Task: estimate the ωB97M-V//ωB97X-D3(BJ) result for gaseous GaCp2 (name: bis(cyclopentadienyl)gallium) (remark: not checked against measurements).
Answer: AEA with rearrangement upon electron attachment 2.78 eV

Q: What does PBEsol ΔSCF on r2SCAN+rVV10 geometries give for a surface N atom (bonded to 2 H and 3 Ti; donating an H bond to Br; 0.2 Å above the adsorbate-free surface's top heavy atom) beside reacted HBr (split into Br (with no bond to the surface) and H (on N)) on TiN(111) with a complete NH monolayer at the would-be N positions (coverage 1.08 per nm²) (remark: its lab check passed, but had no case like this; an idealized termination; other products may be lower)?
A: The E_B(N 1s) (E_F = 0, calibrated to one experimental line) is 397.78 eV and the N 1s CLS relative to the substrate component is 0.35 eV.

Q: What does HSE06-D3(BJ)//r2SCAN+rVV10 give for the etch step (*Ge)(*GeH)(*Si)Si(OH) + HF(g) + HF(g) → (*Ge)(*GeH)(*Si)SiF + HF(g) + H2O(g) (HF replacing OH, with a second HF as the proton's relay) on Si0.5Ge0.5(100) with Si–Ge heterodimers capped by OH at Si and H at Ge, on alternate sides of the row (at a site where one Si atom starts bonded to O at 1.66, Si at 2.37, Ge at 2.39, Ge at 2.46 Å, 1.22 nm² cell) (remark: r2SCAN+rVV10 missed its lab check on barriers; one random arrangement of the alloy)?
A: The intrinsic barrier from the adsorbed state is 0.83 eV, the energy of the transition state relative to the isolated reactants is -0.23 eV, the E_a,rev (from the adsorbed products) is 0.90 eV and the overall energy barrier, desorption included (largest energy rise from any state to any later state) is 0.83 eV.

Task: estimate the LAK on r2SCAN geometries result for an In atom (bonded to 5 O; 3.35 Å from the defect) at interstitial H (charge +1; as a hydroxyl; nearest metals Ga at 2.4 Å, In at 2.6 Å, In at 2.7 Å, In at 2.9 Å and Ga at 3.1 Å) in amorphous InGaO_x (In/Ga = 1/2) (remark: such values missed their lab check, which had only other elements; a learned potential made the glass).
Answer: ¹¹⁵In quadrupole coupling C_Q (eQV_zz/h) 349 MHz

Task: estimate the rev-vdW-DF2 result for the band of the symmetric N-C stretch of CH3 bonded to N (one mode per cell) at the reacting site before the step NMe2* → MeN=CH2* + H* (earlier: NMe2 is adsorbed alone) on pristine Mo(110) (1.1 nm² cell) (remark: not checked against measurements).
Answer: infrared intensity I_⊥ (per cell, field perpendicular to the surface plane) 7.8 km/mol

Task: estimate the PBEsol result for the band of the antisymmetric Mo-F stretch of F bonded to Mo (mixed with the Mo-O stretch of OH bonded to Mo; the higher in wavenumber of 2 such; one mode per cell) at the reacting site after the step O-MoF5* + H2O → O-MoF4(OH)* + HF (earlier: MoF6 binds at O-H and loses F as HF) on hydroxylated α-Al2O3(0001), with 15.3 bridging OH per nm² (1.4 nm² cell) (remark: not checked against measurements; the product may have lower forms; less sure, as it couples to atoms that were held).
Answer: infrared intensity I_⊥ (per cell, field perpendicular to the surface plane) 1.6 km/mol

Task: estimate the LAK on r2SCAN geometries result for an O atom (bonded to 3 In and 1 Ga; 3.88 Å from the defect) at interstitial H (charge -1; as a hydroxyl; nearest metals In at 2.4 Å, Ga at 2.5 Å, In at 2.8 Å, In at 2.8 Å and In at 3.2 Å) in amorphous oxide with a metal composition of In:Ga:Zn = 2:1:1 (remark: such values missed their lab check; a learned potential made the glass; it may ionize in a larger cell; metals trap two of the electrons, and in HSE06 such forms are almost never as stable as charge +1; includes a lasting rearrangement of the glass; the sign means little, as η is near 1).
Answer: ¹⁷O C_Q 2.03 MHz

Task: estimate the RPBE result for diffusion of the pair of substitutional Ti and a vacancy on Si sites along the (110) twin boundary in MnP-type NiSi (remark: not checked against measurements).
Answer: segregation energy of the defect from the NiSi lattice interior (negative = trapped at the boundary) -1.31 eV

Task: estimate the r2SCAN result for an O atom (bonded to 1 In and 2 Ga; 2.77 Å from the defect) at interstitial H (charge -1; as H on metal; nearest metals Ga at 1.6 Å, In at 2.0 Å, Ga at 2.7 Å, In at 2.7 Å and Ga at 3.3 Å) in amorphous In-Ga oxide (In:Ga = 1:1) (remark: not checked against measurements; a learned potential made the glass; usually not the lowest form at this charge; without the cell's charged background, about 0.2 eV higher per unit of positive charge; with the core hole its sign may differ).
Answer: initial-state ΔBE(O 1s) vs. the O mean in the defect-free film 0.13 eV and initial-state contribution to the O 1s binding energy shift, referenced to the same atom with no defect present -0.03 eV

Q: What does binary-encounter-Bethe (BEB) theory on G0W0 levels//ωB97X-D3(BJ) give for gaseous TiCp(NH2)3 (name: triamido(cyclopentadienyl)titanium) (remark: not checked against measurements)?
A: The total electron ionization cross section at 10 eV is 0.792 Å², the total electron ionization cross section at 12 eV is 2.31 Å², the total electron ionization cross section at 15 eV is 5.32 Å², the total electron ionization cross section at 20 eV is 10.8 Å², the total electron ionization cross section at 30 eV is 18.3 Å² and the total electron ionization cross section at 50 eV is 24.4 Å².

Q: What does HSE06 give for an O atom (bonded to 1 H at 1.05 Å and 2 Si at 1.72 to 1.73 Å; bonded to the added H; 4.2 Å into the amorphous SiO2 from the interface) at interstitial H (charge +1; 4.8 Å into the amorphous SiO2 from the interface) in a stack of SiO2/Si0.75Ge0.25(001) strained to Si (remark: one small model of the interface; the alloy is an ordered stand-in)?
A: The net charge on O from ground-state IAO population analysis is -0.79 e.

Task: estimate the RPBE at r2SCAN's lattice result for the complex formed by a Li interstitial defect and a Mg substitutional on Ga (Li_i–Mg_Ga) in gallium monoarsenide (charge 0, C2v symmetry, local vibrational mode: the 2nd highest of 6).
Answer: harmonic vibrational frequency (64-site supercell, single k-point) 375 cm-1